Relaxed structures from a DFT study of Al substituting for Si at the Σ3 (112)[1-10] symmetric tilt grain boundary in fluorite CoSi2

They can include metastable forms and reference structures, such as a clean host or a free molecule. Learned potentials proposed many of the starting structures, and made any amorphous part.

A slab (AlCo66Si131), relaxed in r2SCAN with the first 27 atoms held:
198
Lattice="11.276 0 0 0 9.2068 0 0 0 36.63" pbc="T T F"
Si 0.942 2.056 15.955
Si 4.701 2.056 15.955
Si 8.459 2.056 15.955
Co 0.942 4.343 16.138
Co 4.701 4.343 16.138
Co 8.459 4.343 16.138
Si 0.942 6.712 16.061
Si 4.701 6.712 16.061
Si 8.459 6.712 16.061
Si 2.821 5.323 17.182
Si 6.58 5.323 17.182
Si 10.339 5.323 17.182
Co 2.821 7.716 17.198
Co 6.58 7.716 17.198
Co 10.339 7.716 17.198
Si 2.821 0.9 17.333
Si 6.58 0.9 17.333
Si 10.339 0.9 17.333
Si 0.942 2.677 18.299
Si 4.701 2.677 18.299
Si 8.459 2.677 18.299
Co 0.942 4.953 18.475
Co 4.701 4.953 18.475
Co 8.459 4.953 18.475
Si 0.942 7.269 18.515
Si 4.701 7.269 18.515
Si 8.459 7.269 18.515
Co 2.831 4.14 6.497
Co 6.59 4.14 6.497
Co 10.348 4.14 6.497
Si 2.828 6.376 6.549
Si 6.587 6.376 6.549
Si 10.345 6.376 6.549
Si 0.951 4.948 7.436
Si 4.709 4.948 7.436
Si 8.468 4.948 7.436
Co 0.949 7.262 7.413
Co 4.707 7.262 7.412
Co 8.466 7.262 7.413
Si 0.946 0.348 7.507
Si 4.704 0.348 7.506
Si 8.463 0.348 7.506
Co 2.826 1.195 8.455
Co 6.584 1.195 8.454
Co 10.343 1.195 8.454
Si 2.828 8.095 8.473
Si 6.587 8.095 8.473
Si 10.345 8.095 8.473
Si 2.823 3.446 8.588
Si 6.581 3.446 8.588
Si 10.34 3.446 8.588
Si 0.947 1.936 9.59
Si 4.705 1.936 9.59
Si 8.464 1.936 9.59
Co 0.945 4.244 9.637
Co 4.704 4.244 9.637
Co 8.463 4.244 9.637
Si 0.945 6.536 9.575
Si 4.704 6.536 9.575
Si 8.462 6.536 9.575
Si 2.824 0.433 10.634
Si 6.583 0.433 10.634
Si 10.341 0.433 10.634
Co 2.825 7.327 10.638
Co 6.583 7.327 10.638
Co 10.342 7.327 10.638
Si 2.825 5.024 10.681
Si 6.584 5.025 10.681
Si 10.343 5.025 10.681
Si 0.946 8.099 11.716
Si 4.704 8.099 11.716
Si 8.463 8.099 11.716
Co 0.945 1.18 11.765
Co 4.703 1.18 11.765
Co 8.462 1.18 11.765
Si 0.942 3.475 11.793
Si 4.7 3.475 11.793
Si 8.459 3.475 11.793
Si 2.821 6.552 12.812
Si 6.579 6.552 12.812
Si 10.338 6.552 12.812
Si 2.824 1.944 12.858
Si 6.582 1.944 12.858
Si 10.341 1.944 12.858
Co 2.822 4.245 12.864
Co 6.58 4.245 12.864
Co 10.339 4.245 12.864
Si 0.942 0.433 13.914
Si 4.7 0.433 13.914
Si 8.459 0.433 13.914
Si 0.943 5.035 13.927
Si 4.702 5.035 13.927
Si 8.46 5.035 13.927
Co 0.942 7.329 13.887
Co 4.7 7.329 13.887
Co 8.459 7.329 13.887
Si 2.822 8.108 14.909
Si 6.581 8.108 14.909
Si 10.339 8.108 14.909
Si 2.821 3.574 15.026
Si 6.58 3.574 15.026
Si 10.338 3.575 15.026
Co 2.822 1.181 15.096
Co 6.58 1.181 15.096
Co 10.339 1.181 15.096
Co 2.821 1.869 19.336
Co 6.58 1.869 19.337
Co 10.339 1.869 19.336
Si 2.822 8.74 19.431
Si 6.58 8.741 19.43
Si 10.339 8.74 19.43
Si 2.821 4.193 19.542
Si 6.58 4.193 19.543
Si 10.338 4.193 19.543
Si 0.942 1.147 20.529
Si 4.701 1.147 20.529
Si 8.459 1.148 20.529
Si 0.943 5.733 20.593
Si 4.701 5.733 20.593
Si 8.46 5.734 20.595
Co 0.941 8.069 20.586
Co 4.702 8.069 20.587
Co 8.459 8.07 20.587
Si 2.822 2.642 21.592
Si 6.58 2.645 21.593
Si 10.341 2.645 21.592
Co 2.821 4.961 21.675
Co 6.58 4.964 21.678
Co 10.339 4.964 21.677
Si 2.821 7.268 21.68
Si 6.58 7.27 21.684
Si 10.337 7.27 21.683
Co 0.943 1.898 22.689
Co 4.701 1.898 22.689
Co 8.46 1.902 22.688
Si 0.942 4.191 22.743
Si 4.699 4.191 22.743
Si 8.458 4.196 22.748
Si 0.939 8.806 22.756
Si 4.706 8.806 22.756
Si 8.46 8.811 22.756
Si 2.821 1.138 23.8
Si 6.58 1.143 23.8
Si 10.337 1.143 23.8
Si 2.824 5.729 23.842
Si 6.584 5.735 23.843
Si 10.34 5.735 23.843
Co 2.821 8.041 23.839
Co 6.588 8.044 23.851
Co 10.332 8.044 23.85
Si 0.943 2.653 24.88
Si 4.704 2.653 24.881
Si 8.461 2.662 24.877
Co 0.943 4.946 24.909
Co 4.705 4.946 24.909
Co 8.462 4.959 24.916
Si 0.941 7.248 24.903
Si 4.701 7.248 24.904
Si 8.459 7.261 24.938
Co 2.823 1.886 25.982
Co 6.585 1.886 25.982
Co 10.337 1.887 25.981
Si 2.824 4.189 26.01
Si 6.583 4.197 26.003
Si 10.34 4.197 26.004
Si 2.822 8.792 26.006
Si 6.59 8.79 26.017
Si 10.331 8.791 26.016
Si 0.945 1.126 27.055
Si 4.699 1.127 27.056
Si 8.461 1.151 27.064
Si 0.951 5.714 27.057
Si 4.701 5.714 27.058
Si 8.463 5.712 27.067
Co 0.944 8.01 27.074
Co 4.696 8.011 27.075
Co 8.459 8.021 27.156
Si 6.585 2.689 28.132
Si 10.343 2.689 28.131
Si 2.826 2.667 28.171
Co 2.825 4.986 28.175
Co 6.577 4.985 28.179
Co 10.351 4.986 28.18
Si 2.819 7.233 28.168
Si 6.56 7.219 28.196
Si 10.354 7.219 28.197
Si 0.956 4.12 29.143
Si 4.695 4.121 29.143
Si 8.463 4.169 29.142
Si 0.811 8.819 29.145
Si 4.846 8.819 29.147
Co 0.923 1.853 29.228
Co 4.73 1.853 29.228
Si 8.467 8.909 29.164
Co 8.465 1.92 29.256
Al 2.827 0.826 30.106
Si 6.599 1.172 30.157
Si 10.332 1.172 30.157

A slab (AlCo66Si131), relaxed in r2SCAN with the first 27 atoms held:
198
Lattice="11.276 0 0 0 9.2068 0 0 0 36.63" pbc="T T F"
Si 0.942 2.056 15.955
Si 4.701 2.056 15.955
Si 8.459 2.056 15.955
Co 0.942 4.343 16.138
Co 4.701 4.343 16.138
Co 8.459 4.343 16.138
Si 0.942 6.712 16.061
Si 4.701 6.712 16.061
Si 8.459 6.712 16.061
Si 2.821 5.323 17.182
Si 6.58 5.323 17.182
Si 10.339 5.323 17.182
Co 2.821 7.716 17.198
Co 6.58 7.716 17.198
Co 10.339 7.716 17.198
Si 2.821 0.9 17.333
Si 6.58 0.9 17.333
Si 10.339 0.9 17.333
Si 0.942 2.677 18.299
Si 4.701 2.677 18.299
Si 8.459 2.677 18.299
Co 0.942 4.953 18.475
Co 4.701 4.953 18.475
Co 8.459 4.953 18.475
Si 0.942 7.269 18.515
Si 4.701 7.269 18.515
Si 8.459 7.269 18.515
Co 2.831 4.141 6.496
Co 6.59 4.141 6.496
Co 10.348 4.141 6.496
Si 2.828 6.377 6.548
Si 6.587 6.377 6.548
Si 10.345 6.377 6.548
Si 0.951 4.949 7.436
Si 4.709 4.949 7.436
Si 8.468 4.949 7.435
Co 0.949 7.262 7.412
Co 4.707 7.262 7.412
Co 8.466 7.262 7.412
Si 0.946 0.348 7.507
Si 4.704 0.348 7.507
Si 8.463 0.348 7.507
Co 2.826 1.195 8.455
Co 6.585 1.195 8.455
Co 10.343 1.195 8.455
Si 2.828 8.095 8.473
Si 6.587 8.095 8.473
Si 10.345 8.095 8.473
Si 2.823 3.446 8.587
Si 6.582 3.446 8.587
Si 10.34 3.446 8.587
Si 0.947 1.936 9.59
Si 4.705 1.936 9.59
Si 8.464 1.936 9.59
Co 0.945 4.244 9.636
Co 4.704 4.244 9.636
Co 8.463 4.244 9.636
Si 0.945 6.536 9.575
Si 4.704 6.536 9.575
Si 8.462 6.536 9.575
Si 2.824 0.433 10.634
Si 6.583 0.433 10.634
Si 10.341 0.433 10.634
Co 2.825 7.327 10.638
Co 6.584 7.327 10.638
Co 10.342 7.327 10.638
Si 2.826 5.024 10.681
Si 6.584 5.024 10.681
Si 10.343 5.024 10.681
Si 0.946 8.099 11.716
Si 4.704 8.099 11.716
Si 8.463 8.099 11.716
Co 0.945 1.18 11.765
Co 4.703 1.18 11.765
Co 8.462 1.18 11.765
Si 0.942 3.475 11.793
Si 4.7 3.475 11.793
Si 8.459 3.475 11.793
Si 2.821 6.552 12.812
Si 6.579 6.552 12.812
Si 10.338 6.552 12.812
Si 2.824 1.944 12.859
Si 6.582 1.944 12.858
Si 10.341 1.944 12.858
Co 2.822 4.245 12.864
Co 6.58 4.245 12.864
Co 10.339 4.245 12.864
Si 0.942 0.433 13.914
Si 4.7 0.433 13.914
Si 8.459 0.433 13.914
Si 0.943 5.035 13.927
Si 4.702 5.035 13.927
Si 8.46 5.035 13.927
Co 0.942 7.329 13.887
Co 4.7 7.329 13.887
Co 8.459 7.329 13.887
Si 2.822 8.108 14.909
Si 6.581 8.108 14.909
Si 10.339 8.108 14.909
Si 2.821 3.574 15.026
Si 6.58 3.574 15.025
Si 10.338 3.574 15.026
Co 2.822 1.181 15.097
Co 6.58 1.181 15.096
Co 10.339 1.181 15.096
Co 2.821 1.871 19.336
Co 6.58 1.869 19.337
Co 10.339 1.869 19.336
Si 2.821 8.741 19.43
Si 6.579 8.74 19.431
Si 10.34 8.74 19.431
Si 2.821 4.194 19.544
Si 6.579 4.192 19.542
Si 10.338 4.192 19.541
Si 0.942 1.147 20.529
Si 4.7 1.147 20.529
Si 8.46 1.147 20.528
Si 0.944 5.734 20.593
Si 4.699 5.734 20.593
Si 8.459 5.733 20.593
Co 0.944 8.07 20.587
Co 4.698 8.07 20.587
Co 8.459 8.069 20.586
Si 2.821 2.646 21.592
Si 6.579 2.644 21.592
Si 10.34 2.645 21.592
Co 2.821 4.966 21.678
Co 6.578 4.963 21.675
Co 10.339 4.963 21.674
Si 2.821 7.272 21.69
Si 6.578 7.269 21.679
Si 10.34 7.269 21.68
Co 0.943 1.899 22.689
Co 4.699 1.899 22.689
Co 8.459 1.898 22.687
Si 0.941 4.192 22.743
Si 4.699 4.192 22.743
Si 8.458 4.191 22.74
Si 0.945 8.807 22.759
Si 4.697 8.807 22.759
Si 8.459 8.808 22.755
Si 2.82 1.137 23.8
Si 6.578 1.143 23.799
Si 10.338 1.142 23.799
Si 2.822 5.734 23.846
Si 6.581 5.735 23.84
Si 10.341 5.735 23.84
Co 6.576 8.044 23.843
Co 10.341 8.044 23.844
Co 2.82 8.044 23.859
Si 0.944 2.656 24.879
Si 4.7 2.656 24.88
Si 8.46 2.656 24.879
Co 8.461 4.949 24.902
Co 0.939 4.952 24.908
Co 4.706 4.953 24.908
Si 8.458 7.249 24.899
Si 0.942 7.255 24.929
Si 4.699 7.255 24.928
Co 2.822 1.873 25.975
Co 6.58 1.887 25.982
Co 10.34 1.887 25.983
Si 2.822 4.183 25.986
Si 6.581 4.197 26.006
Si 10.339 4.197 26.006
Si 6.581 8.794 26.004
Si 10.337 8.793 26.006
Si 2.821 8.771 26.052
Si 8.462 5.713 27.047
Si 0.941 1.134 27.059
Si 4.701 1.134 27.059
Si 8.459 1.134 27.055
Si 0.951 5.713 27.072
Si 4.698 5.714 27.072
Co 0.901 8.018 27.116
Co 4.737 8.019 27.113
Co 8.456 8.015 27.071
Si 2.825 2.658 28.132
Si 6.59 2.675 28.142
Si 10.336 2.675 28.143
Co 2.825 4.919 28.148
Co 6.6 4.974 28.181
Co 10.324 4.975 28.181
Si 6.6 7.211 28.182
Si 10.31 7.211 28.183
Al 2.82 7.248 28.398
Si 8.462 4.114 29.142
Si 0.943 4.156 29.132
Si 4.705 4.155 29.131
Si 8.466 8.824 29.133
Co 0.946 1.89 29.247
Co 4.705 1.889 29.247
Si 0.879 8.87 29.161
Si 4.772 8.868 29.16
Co 8.464 1.835 29.259
Si 2.826 1.079 30.108
Si 6.573 1.11 30.145
Si 10.355 1.11 30.147

A slab (AlCo66Si131), relaxed in r2SCAN with the first 27 atoms held:
198
Lattice="11.276 0 0 0 9.2068 0 0 0 36.63" pbc="T T F"
Si 0.942 2.056 15.955
Si 4.701 2.056 15.955
Si 8.459 2.056 15.955
Co 0.942 4.343 16.138
Co 4.701 4.343 16.138
Co 8.459 4.343 16.138
Si 0.942 6.712 16.061
Si 4.701 6.712 16.061
Si 8.459 6.712 16.061
Si 2.821 5.323 17.182
Si 6.58 5.323 17.182
Si 10.339 5.323 17.182
Co 2.821 7.716 17.198
Co 6.58 7.716 17.198
Co 10.339 7.716 17.198
Si 2.821 0.9 17.333
Si 6.58 0.9 17.333
Si 10.339 0.9 17.333
Si 0.942 2.677 18.299
Si 4.701 2.677 18.299
Si 8.459 2.677 18.299
Co 0.942 4.953 18.475
Co 4.701 4.953 18.475
Co 8.459 4.953 18.475
Si 0.942 7.269 18.515
Si 4.701 7.269 18.515
Si 8.459 7.269 18.515
Co 2.831 4.141 6.495
Co 6.59 4.141 6.495
Co 10.348 4.141 6.495
Si 2.828 6.376 6.548
Si 6.587 6.376 6.547
Si 10.346 6.376 6.548
Si 0.951 4.949 7.435
Si 4.71 4.949 7.435
Si 8.468 4.949 7.435
Co 0.949 7.262 7.411
Co 4.707 7.262 7.411
Co 8.466 7.262 7.411
Si 0.946 0.348 7.506
Si 4.704 0.348 7.506
Si 8.463 0.348 7.506
Co 2.826 1.195 8.454
Co 6.585 1.195 8.454
Co 10.343 1.195 8.454
Si 2.828 8.095 8.472
Si 6.587 8.095 8.472
Si 10.346 8.095 8.472
Si 2.823 3.446 8.587
Si 6.582 3.446 8.587
Si 10.34 3.446 8.587
Si 0.947 1.936 9.59
Si 4.705 1.936 9.59
Si 8.464 1.936 9.59
Co 0.946 4.243 9.636
Co 4.704 4.243 9.636
Co 8.463 4.243 9.636
Si 0.945 6.536 9.574
Si 4.704 6.536 9.574
Si 8.462 6.536 9.574
Si 2.824 0.433 10.634
Si 6.583 0.433 10.634
Si 10.341 0.433 10.634
Co 2.825 7.326 10.638
Co 6.584 7.327 10.638
Co 10.342 7.327 10.638
Si 2.826 5.024 10.681
Si 6.584 5.024 10.68
Si 10.343 5.024 10.68
Si 0.946 8.099 11.716
Si 4.704 8.099 11.716
Si 8.463 8.099 11.716
Co 0.945 1.18 11.765
Co 4.703 1.18 11.765
Co 8.462 1.18 11.765
Si 0.942 3.475 11.793
Si 4.7 3.475 11.793
Si 8.459 3.475 11.793
Si 2.821 6.552 12.812
Si 6.579 6.552 12.812
Si 10.338 6.552 12.812
Si 2.824 1.944 12.858
Si 6.582 1.944 12.858
Si 10.341 1.944 12.858
Co 2.822 4.245 12.864
Co 6.581 4.245 12.864
Co 10.339 4.245 12.864
Si 0.942 0.433 13.914
Si 4.7 0.433 13.914
Si 8.459 0.433 13.914
Si 0.943 5.035 13.927
Si 4.702 5.035 13.927
Si 8.46 5.035 13.927
Co 0.942 7.329 13.887
Co 4.701 7.329 13.887
Co 8.459 7.329 13.887
Si 2.822 8.107 14.909
Si 6.581 8.108 14.909
Si 10.339 8.108 14.909
Si 2.821 3.575 15.026
Si 6.58 3.574 15.026
Si 10.338 3.574 15.026
Co 2.822 1.181 15.097
Co 6.58 1.181 15.096
Co 10.339 1.181 15.096
Co 2.821 1.869 19.335
Co 6.581 1.87 19.336
Co 10.338 1.87 19.336
Si 2.821 8.739 19.43
Si 6.581 8.74 19.431
Si 10.338 8.74 19.431
Si 2.821 4.192 19.543
Si 6.58 4.194 19.544
Si 10.338 4.194 19.544
Si 0.941 1.146 20.525
Si 4.702 1.146 20.525
Si 8.459 1.147 20.531
Si 0.942 5.732 20.595
Si 4.701 5.732 20.595
Si 8.46 5.734 20.594
Co 0.942 8.068 20.587
Co 4.701 8.069 20.587
Co 8.459 8.07 20.588
Si 2.822 2.643 21.59
Si 6.584 2.646 21.592
Si 10.336 2.646 21.592
Co 2.821 4.961 21.678
Co 6.58 4.965 21.678
Co 10.337 4.965 21.678
Si 2.821 7.266 21.682
Si 6.58 7.27 21.685
Si 10.338 7.27 21.685
Co 0.938 1.897 22.68
Co 4.705 1.897 22.681
Co 8.46 1.901 22.692
Si 0.939 4.191 22.747
Si 4.7 4.191 22.747
Si 8.458 4.194 22.75
Si 0.941 8.804 22.757
Si 4.702 8.805 22.757
Si 8.46 8.809 22.76
Si 2.82 1.131 23.771
Si 6.579 1.144 23.804
Si 10.338 1.144 23.805
Si 2.823 5.726 23.847
Si 6.583 5.734 23.846
Si 10.34 5.733 23.846
Co 2.821 8.034 23.847
Co 6.579 8.045 23.851
Co 10.338 8.044 23.851
Si 0.943 2.655 24.875
Si 4.703 2.655 24.875
Si 8.461 2.656 24.886
Co 0.942 4.949 24.915
Co 4.706 4.95 24.914
Co 8.461 4.951 24.919
Si 0.941 7.25 24.919
Si 4.701 7.25 24.919
Si 8.458 7.254 24.92
Co 2.823 1.857 25.923
Co 6.58 1.888 25.99
Co 10.341 1.889 25.99
Si 2.823 4.19 26.018
Si 6.581 4.195 26.014
Si 10.341 4.195 26.014
Si 2.821 8.779 26.017
Si 6.579 8.793 26.019
Si 10.338 8.793 26.019
Si 0.947 1.142 27.068
Si 4.696 1.141 27.068
Si 8.459 1.136 27.062
Si 0.949 5.71 27.066
Si 4.702 5.709 27.065
Si 8.463 5.716 27.068
Co 0.934 8.013 27.107
Co 4.704 8.012 27.107
Co 8.457 8.02 27.104
Al 2.825 2.67 28.159
Si 6.575 2.676 28.155
Si 10.351 2.676 28.155
Co 2.825 5.039 28.199
Co 6.581 4.983 28.191
Co 10.345 4.984 28.191
Si 6.584 7.223 28.196
Si 10.328 7.224 28.194
Si 2.818 7.254 28.213
Si 8.463 4.137 29.14
Si 0.953 8.845 29.145
Si 4.702 8.845 29.144
Co 8.464 1.882 29.236
Si 0.94 4.129 29.156
Si 4.71 4.128 29.156
Si 8.465 8.841 29.168
Co 0.907 1.834 29.313
Co 4.745 1.834 29.312
Si 2.827 1.075 30.161
Si 6.625 1.084 30.157
Si 10.304 1.083 30.156
